DFT results

According to LDA, FeB-type TiSi (+3% axial strain along [100] at fixed cross-section) has a density of states within about 0.2 eV of the Fermi level of 0.326 states/eV per atom. According to WC, a 2D sheet of TaZrMoSe₆ has a density of states within about 0.2 eV of the Fermi level of 0.520 states/eV per atom and a largest spin moment on one atom of 0.755 μB. According to LDA, B2 RuTi has a density of states within about 0.2 eV of the Fermi level of 0.275 states/eV per atom, a mean Fermi velocity of 6.863 10⁵ m/s, a Drude plasma energy (mean over directions) of 5.202 eV and a resistivity times mean free path, ρλ (mean over directions) of 13.54 10⁻¹⁶ Ω m². At the LDA level, HfTe2 [P-3m1] (at 2 GPa) shows a density of states within about 0.2 eV of the Fermi level of 0.313 states/eV per atom and a mean Fermi velocity of 6.014 10⁵ m/s. According to PBE+D3(BJ), ScNbSe4 [P-6m2] has a density of states within about 0.2 eV of the Fermi level of 1.023 states/eV per atom. At the rev-vdW-DF2 level, rock-salt TiN shows a density of states within about 0.2 eV of the Fermi level of 0.421 states/eV per atom, a mean Fermi velocity of 7.040 10⁵ m/s, a shear modulus (Hill average) of 194.7 GPa, a Young's modulus (Hill average) of 476.8 GPa, an elastic constant C11 of 616.7 GPa and an elastic constant C12 of 124.0 GPa. As measured, TiN (Fm-3m) has a shear modulus of 192 GPa (cubic), a Young's modulus of 450 GPa (298 K), a C11 of 625 GPa (cubic) and a C12 of 165 GPa (cubic). According to AM05, TiMo7 [P2/m] (+3.6% shear strain between [100] and [010]) has a density of states within about 0.2 eV of the Fermi level of 0.535 states/eV per atom, an energy relative to the unstrained cell of 8.234 meV/atom and a shear stress of 4.649 GPa. At the r²SCAN level, VTiN₂ [Pmm2] shows a density of states within about 0.2 eV of the Fermi level of 0.750 states/eV per atom and a mean Fermi velocity of 2.191 10⁵ m/s. At the revPBE level, B2 RuTa [Pm-3m] shows a density of states within about 0.2 eV of the Fermi level of 1.484 states/eV per atom and a mean Fermi velocity of 3.500 10⁵ m/s. According to PBEsol, Ag₂Au₅ [R-3m] (ε_biax = +1.5% in the (0001) plane) has a density of states within about 0.2 eV of the Fermi level of 0.293 states/eV per atom. At the WC level, NiPtV [Pmmm] (ε_biax = -1.5% in the (001) plane) shows a density of states within about 0.2 eV of the Fermi level of 0.765 states/eV per atom. At the PBE level, SnSeTe [P3m1] shows a density of states within about 0.2 eV of the Fermi level of 0.513 states/eV per atom and a mean Fermi velocity of 7.031 10⁵ m/s. According to PBEsol, Zr₂Hf₂CN₂ [R3m] (ε_biax = +1.5% in the (0001) plane) has a density of states within about 0.2 eV of the Fermi level of 0.439 states/eV per atom, an energy relative to the unstrained cell of 7.537 meV/atom and a mean in-plane stress, positive in tension of 5.944 GPa. According to PBE, SnAu₂La₂As [P-6m2] (ε_biax = -1% in the (0001) plane) has a density of states within about 0.2 eV of the Fermi level of 0.886 states/eV per atom, an energy relative to the unstrained cell of 2.043 meV/atom and a mean in-plane stress, positive in tension of -1.179 GPa. At the optB88-vdW level, 1T-TiSSe [P3m1] shows a density of states within about 0.2 eV of the Fermi level of 0.198 states/eV per atom, a mean Fermi velocity of 3.258 10⁵ m/s, a shear modulus (Hill average) of 24.91 GPa, a Young's modulus (Hill average) of 61.70 GPa, an elastic constant C11 of 123.8 GPa and an elastic constant C12 of 29.29 GPa. At the LDA level, GeBi₂I₂ [R-3m] (remark: doubtful) shows a density of states within about 0.2 eV of the Fermi level of 0.038 states/eV per atom. At the revPBE level, a sheet of ZrTe2 shows a density of states within about 0.2 eV of the Fermi level of 0.274 states/eV per atom. At the PBE level, BiSnCuAu [P3m1] shows a density of states within about 0.2 eV of the Fermi level of 0.453 states/eV per atom, a mean Fermi velocity of 7.916 10⁵ m/s, a shear modulus (Hill average) of 22.45 GPa, a Young's modulus (Hill average) of 61.10 GPa, an elastic constant C11 of 96.57 GPa and an elastic constant C12 of 64.57 GPa. At the PBEsol level, Ta₃Hf [Cmmm] (uniaxially strained by +3% along [001]) shows a density of states within about 0.2 eV of the Fermi level of 1.504 states/eV per atom, an energy relative to the unstrained cell of 8.806 meV/atom and a uniaxial stress, positive in tension of 5.162 GPa. At the PBEsol level, alpha-Zr (ε_biax = +3% in the (10-10) plane) shows a density of states within about 0.2 eV of the Fermi level of 1.169 states/eV per atom, a mean Fermi velocity of 3.226 10⁵ m/s, an energy relative to the unstrained cell of 19.98 meV/atom and a mean in-plane stress, positive in tension of 4.593 GPa. At the PBEsol level, MnCoFe6 [Pmm2] (at 12 GPa) shows a density of states within about 0.2 eV of the Fermi level of 1.132 states/eV per atom. At the PBE level, WC-type VC shows a density of states within about 0.2 eV of the Fermi level of 0.603 states/eV per atom, a mean Fermi velocity of 2.938 10⁵ m/s, a spin polarisation near the Fermi level of -6.13 % and a largest spin moment on one atom of 0.509 μB. According to PBE+rVV10L, rock-salt ZrN [Fm-3m] has a density of states within about 0.2 eV of the Fermi level of 0.335 states/eV per atom and a mean Fermi velocity of 10.14 10⁵ m/s. According to PW91, Pt2Ga3 [P-3m1] (on the lattice of Pt2Al3) has a density of states within about 0.2 eV of the Fermi level of 0.222 states/eV per atom.